{"compound": "In-Ga-O in the amorphous phase (In:Ga at. ratio 1:5)", "system": "Ga atom (neighbours O at 1.87, 1.88, 1.91, 1.91 and 2.09 Å; nearest metal Ga at 2.86 Å; 4.74 Å from the defect) at an O vacancy holding one H (charge 0; as H on metal; the missing O was bonded to 3 Ga; nearest metals Ga at 1.9 Å, Ga at 1.9 Å, Ga at 2.0 Å, Ga at 3.1 Å and Ga at 3.6 Å)", "method": "HSE06 on r2SCAN geometries", "remark": "a learned potential made the glass; this form is never the stable one in HSE06", "s-orbital spin population in the atom's PAW sphere [electrons]": 0.004, "p-projected spin density integrated over the atomic PAW sphere [electrons]": 0.001, "atomic d spin population ρd within the PAW radius [electrons]": 0.001}
{"compound": "one Li adatom on free-standing monolayer 1H-MoS2 with a 21.8° pentagon/heptagon tilt grain boundary (Mo-Mo bonded)", "method": "r2SCAN+rVV10", "remark": "this method missed its lab check", "binding energy at the most stable site, relative to the free atom (positive = bound) [eV]": 3.31, "relative energy of the permeation transition state (reference: isolated atom) [eV]": -1.21, "relative energy of the deepest site (zero: Li atom in its bulk) [eV]": -1.69, "transition-state energy for passing through the sheet, relative to bulk Li [eV]": 0.41, "energy relative to an adatom on the pristine sheet at its deepest site [eV]": -1.40, "energy difference between the penetration transition state and an adatom on the pristine sheet, positive if the transition state is higher [eV]": 0.69}
{"compound": "indium gallium zinc oxide", "space_group": "R3m", "system": "zinc-site iron, ordered structure, charge state +2, 4 unpaired electrons, phonon-carrier scattering neglected, defect concentration 1×10²⁰ cm⁻³, directionally averaged", "method": "PBEsol (partly with r2SCAN force constants) + T-matrix and Boltzmann transport", "remark": "the same calculation in r2SCAN missed its lab check on dopants that give free carriers; the defect's scattering is probably a little low; leaves out scattering by the defect's spin or reorientation; the real, disordered material conducts heat much less well; probably a little high, from the phonon mesh", "κL reduction at room temperature [%]": 18, "increase in thermal resistivity at room temperature [m K/kW]": 9.5}
{"compound": "nickel monoaluminide", "space_group": "Pm-3m", "system": "bound B–vacancy pair, with the vacancy on the Al site,", "method": "DFT (r2SCAN)", "remark": "not checked against measurements; the lone vacancy reconstructs, with one Ni atom moved from its own site to a site of Al", "log10 of the vacancy concentration per host atom required to trap 50% of the B at 100 °C": -39.9, "log10 of the vacancy concentration per host atom required to trap 50% of the B at 400 °C": -22.2, "log10 of the vacancy concentration per host atom required to trap 50% of the B at 800 °C": -14.0}
{"compound": "bare Si(100), with buckled dimers (p(2×2)) versus amorphous Si3N4 with 4.3 NH2 and 4.3 NH per nm²", "system": "initial uptake of B2H6 with no inhibitor, precursor pressure at the surface 10 Pa", "method": "transition-state theory on r2SCAN+rVV10 (no better than guessing on published processes)", "remark": "this method missed its lab check on sticking probabilities; first steps on ideal surfaces, not a film's selectivity; one patch of a glass that a learned potential made; the limits are for a further step that takes 1 s or no time; the slab has a lower form; this approach missed its lab check on selectivity; uptake on bare Si may be too low", "lower bound on log10 of the uptake rate on bare silicon relative to Si3N4 at 400 °C": -0.1, "lower bound on log10 of the uptake rate on bare silicon relative to Si3N4 at 500 °C": -1.7, "lower bound on log10 of the uptake rate on bare silicon relative to Si3N4 at 600 °C": -2.9, "upper bound on log₁₀[r_uptake(bare Si)/r_uptake(Si3N4)] at T = 400 °C": 8.3, "upper bound on log₁₀[r_uptake(bare Si)/r_uptake(Si3N4)] at T = 500 °C": 9.5, "upper bound on log₁₀[r_uptake(bare Si)/r_uptake(Si3N4)] at T = 600 °C": 9.9}
{"compound": "P substitutional at the S site of freestanding single-layer 1T-SnS2", "method": "hybrid DFT (HSE06)", "remark": "a lower bound, as the guest's own compounds aren't counted; not checked against measurements", "ΔHf of the neutral defect, Sn-rich, P referenced to black P [eV]": 1.67, "ΔHf of the neutral defect, S-rich, P referenced to black P [eV]": 2.35}
{"compound": "neutral B atom interacting with a neutral Ir atom in vacuum", "system": "ΔE = E_pair − ΣE_atom, lowest electronic state identified", "method": "scalar-relativistic PBE0", "remark": "not checked against measurements", "energy relative to the separated atoms at R = 0.2 Å [eV]": 6118.8, "energy relative to the separated atoms at R = 0.25 Å [eV]": 3743.6, "energy relative to the separated atoms at R = 0.3 Å [eV]": 2451.1, "energy relative to the separated atoms at R = 0.35 Å [eV]": 1661.6, "energy relative to the separated atoms at R = 0.4 Å [eV]": 1153.8, "energy relative to the separated atoms at R = 0.45 Å [eV]": 821.2}
{"compound": "dimolybdenum nitride", "space_group": "I41/amd", "system": "vacancy-mediated nickel diffusion, substitutional on the Mo site, paired with a Mo vacancy, chemical potentials limited by the elemental phases or spontaneous vacancy formation, competing compounds neglected", "method": "DFT (r2SCAN)", "remark": "this method missed its lab check; the host's order may not be its lowest; the perfect host can distort, which makes this less sure; may not be converged with the cell's size; a lower path may be missing; diffusion in real samples may be far faster", "activation energy for diffusion including vacancy formation in the molybdenum-rich limit [eV]": 2.83, "activation energy for diffusion including vacancy formation in the nitrogen-rich limit [eV]": 2.81}
{"compound": "wurtzite GaN containing 8.33 at.% lutetium relative to total cations", "system": "(0001) film, in-plane biaxial strain -3%, a single quasi-random Ga44Lu4N48 configuration", "method": "r2SCAN+rVV10", "remark": "not checked against measurements", "longitudinal bulk acoustic wave velocity along the c axis, open circuit [km/s]": 7.75}
{"compound": "hydroxylated SiO2(101) in the α-cristobalite phase with 4.9 single (Q³) silanol sites per nm²", "system": "reaction O-H* + MoO2Cl2 → O-MoO2Cl* + HCl at a full inhibitor layer of (dimethylamino)trimethylsilane (bound by SiMe3(NMe2) + H* → SiC3H9* + C2H7N; 2.5 per nm²), cell footprint 1.63 nm², gas pressure set to 10 Pa", "method": "transition-state theory on optB88-vdW//r2SCAN+rVV10", "remark": "not checked against measurements; with estimated vibrations", "log10 of the net rate per site in s⁻¹ at 250 °C, for this reaction in the absence of competing ones": -7.1, "log10 of the net rate per site in s⁻¹ at 400 °C, for this reaction in the absence of competing ones": -6.0, "log10 of the net rate per site in s⁻¹ at 550 °C, for this reaction in the absence of competing ones": -5.2}
{"compound": "B_i at the (011) twin boundary in NiSi (MnP structure)", "system": "1.51 solutes per nm² of boundary", "method": "LAK + Landauer transport", "remark": "the same calculation in r2SCAN missed its lab check on pure metals' clean boundaries; may not be converged", "ΔγGB (specific resistance change from the clean GB) [fΩ m²]": 0.040, "resistance-area product [fΩ m²]": 1.93, "mean electron reflection probability [%]": 51.8, "specific Landauer conductance (per unit area) [×10¹⁵ S/m²]": 0.2691}
{"compound": "CaGa4", "space_group": "I4/mmm", "system": "relaxed using the r2SCAN functional", "method": "DFT (r2SCAN)", "(ρ₀λ)_a, constant mean free path [×10⁻¹⁶ Ω m²]": 16.6, "ρλ along the c axis at constant λ [×10⁻¹⁶ Ω m²]": 52.0, "resistivity × mean free path (constant MFP, based on direction-averaged conductivity) [×10⁻¹⁶ Ω m²]": 21.4}
{"compound": "CH3CH2OH(ads) → CH3CHOH(ads) + H(ads) on Mo(110) at a Br precoverage of 5.3 nm⁻²", "system": "supercell area of 1.12 nm²", "method": "optB88-vdW//rev-vdW-DF2", "remark": "the same calculation in rev-vdW-DF2 missed its lab check on clean surfaces' barriers; the barrier may be too high, as the path starts above the reactants' lowest state; the layer rearranges into a higher form than its reference, and a lower one may exist", "ΔΔE_TS (covered − clean, each vs. gas phase) [eV]": 0.36}
{"compound": "β-silicon nitride", "system": "complex of the nitrogen vacancy and silicon-site boron, charge +1, spin 1/2, on the N site with 3 Si at a mean 1.73 Å, about Cs symmetry, nucleus: Si with 3 N at 1.69 to 1.70 Å, with the most spin, mean of 2 alike", "method": "r2SCAN on HSE06 geometries", "remark": "this charge is never the stable one", "Voronoi spin population of the atom [electrons]": 0.304}
{"compound": "film of HfO2 on nitrided-SiO2/Si(001)", "system": "Si dangling bond (backed by three Si) (charge +1; 1.3 Å into the Si from the Si/SiO2 interface at the channel's upper face; nearest its centre are Si at 0.0 Å, Si at 2.3 Å and Si at 2.3 Å) in a stack", "method": "PBEsol on HSE06 geometries", "remark": "atoms' shifts narrowly missed their lab check; one small model of the interface", "change in Si 2p binding energy on introducing the defect (initial-state model, single atom, higher in value of 2 kinds of site 3.7 Å from the defect centre) [eV]": 0.25, "defect-induced Si 2p BE shift in the initial-state approximation (one atom, 3.8 Å from the defect center) [eV]": 0.29, "defect-induced Si 2p BE shift in the initial-state approximation (one atom, 4.0 Å from the defect center) [eV]": 0.36, "defect-induced initial-state Si 2p binding-energy shift averaged over 2 atoms 4.1 Å from the defect center [eV]": 0.24}
{"compound": "clean (100)-oriented TiN surface", "system": "reaction [C2F3O2]* + Ru(EtCp)2 → EtCp* + [C2F3O2]Ru(EtCp)* (Ru(EtCp)2 = bis(ethylcyclopentadienyl)ruthenium) at a full inhibitor layer of CF3COOH (bound by CF3COOH → C2O2F3* + ½ H2; 5.6 per nm²), cell footprint 1.78 nm², gas pressure set to 10 Pa", "method": "transition-state theory on rev-vdW-DF2//r2SCAN+rVV10", "remark": "not checked against measurements; from a constrained structure, not a true saddle; with estimated vibrations", "log10[k(250 °C)/s⁻¹] for the adsorbed precursor state reacting": -64.2}
{"compound": "monoclinic hafnium oxide", "space_group": "P21/c", "system": "oxygen self-interstitial, charge 0, on the O site with 3 Hf at 2.04 to 2.14 Å, atom: O with 1 O at 1.49 Å and 3 Hf at 2.15 to 2.28 Å, bonded to the defect's own O", "method": "PBEsol ΔSCF on r2SCAN geometries", "remark": "such values missed their lab check; less sure, as charge may have moved towards the hole", "O 1s XPS chemical shift vs. the equivalent site in the defect-free crystal [eV]": 2.54, "ΔEB(O 1s) relative to the perfect-crystal O site average [eV]": 2.30}
{"compound": "wurtzite Al0.75Sc0.25N with Mg on 4.17% of the cation sites and O on 4.17% of the anion sites", "system": "stress-free, one quasi-random Al34Sc12Mg2N46O2 cell", "method": "hybrid DFT (HSE06)", "clamped static relative permittivity perpendicular to the c axis": 8.87, "static dielectric tensor component ε33 at fixed strain": 12.07}
{"compound": "4H-silicon carbide", "space_group": "P63mc", "system": "carbon-site molybdenum, at the 2b Wyckoff position with 4 Si nearest neighbours, average distance 1.88 Å", "method": "hybrid DFT (HSE06)", "remark": "less sure for a partly filled d or f shell; the host's gap may be too narrow", "acceptor ionization energy (0/1-) [eV]": 3.02, "E_CBM - E(0/1-) [eV]": 0.12}
{"compound": "polar orthorhombic zirconia", "system": "zirconium-site palladium", "method": "r2SCAN with HSE06 band edges", "remark": "such peaks were too low in GaN", "photoluminescence peak energy for radiative recombination of a valence-band hole with the defect in charge state -2 [eV]": 1.67}
{"compound": "V_O with added S near the a-HfO2/a-InGaZnO4 interface", "system": "z = 0.8 Å into amorphous InGaZnO4, with z = 0 at interface 1", "method": "TASK", "remark": "one site in one model; the glass itself may hold the carrier; the passivant doesn't stay bonded at the defect; includes a wider rearrangement of the stack; the same calculation in HSE06 missed its lab check", "E(+4/+2) − EV, with EV of amorphous InGaZnO4 [eV]": 1.61}
{"compound": "reaction Ru(PhEt)(chd)* → Ru(chd)* + PhEt* on Ru(0001)", "system": "PhEt: ethylbenzene, chd: 1,3-cyclohexadiene", "method": "harmonic transition-state theory on RPBE//rev-vdW-DF2", "remark": "the path may rise further; only an estimate, as no saddle converged; the reactant is unbound in this method, so this means little", "200 °C forward rate constant, log10(k/s⁻¹)": -3.2, "300 °C forward rate constant, log10(k/s⁻¹)": -0.3, "400 °C forward rate constant, log10(k/s⁻¹)": 1.8}
{"compound": "the aqueous cleavage of the Si-O bond of Si(OH)2F-OSi(OH)3 (a cluster model of SiO2) by OH⁻", "system": "2 further explicit waters, etchant at 1 mol/L, associative path", "method": "PBE0-D3(BJ)/SMD//B3LYP-D4", "remark": "this method missed its lab check", "Gibbs free energy barrier at 25 °C (largest rise from the reactants or any preceding minimum) [kJ mol⁻¹]": 40.9, "log₁₀(k_TST/s⁻¹) per bond (25 °C, [etchant] = 1 M)": 5.6}
{"compound": "CH3C(O)CHCCH2 adsorbed on Si-terminated PtSi(011) (axes b < a < c)", "method": "detailed balance with unit sticking on r2SCAN+rVV10//rev-vdW-DF2", "remark": "the same calculation in rev-vdW-DF2 missed its lab check on binding energies", "base-10 logarithm of the desorption rate constant in s⁻¹ at 200 °C": -19.2, "base-10 logarithm of the desorption rate constant in s⁻¹ at 300 °C": -12.4, "base-10 logarithm of the desorption rate constant in s⁻¹ at 400 °C": -7.6}